We ran PBEsol on the (110) surface of LiRhAl2 [Fm-3m] (12.7 Å film) and found that its surface formation energy is 1.5 J/m^2. We ran PBEsol on a (11-20)-oriented PbSiGe2 surface [No. 156] (thickness t = 8.3 Å) and found that its ionisation energy is 4.7 eV.